Simulation summary

| Crystal | Symmetry | Case | Theory | Best-to-worst-axis S²σ ratio at room temperature from AMSET, at the hole concentration that maximises the best-axis S²σ | Peak p-type ZT at room temperature with an assumed lattice thermal conductivity | Deformation potential E_def of the valence band [eV] | Electronic contribution to the dielectric constant as entered in AMSET | Zero-frequency dielectric constant ε(0) given to AMSET |
|---|---|---|---|---|---|---|---|---|
| IrAlSi | Aea2 | temperature: 300, carriers: holes, doping: 19 | DFT-r2SCAN | 1.1 | 0.25 | 2.1 | 18.0 | 30.5 |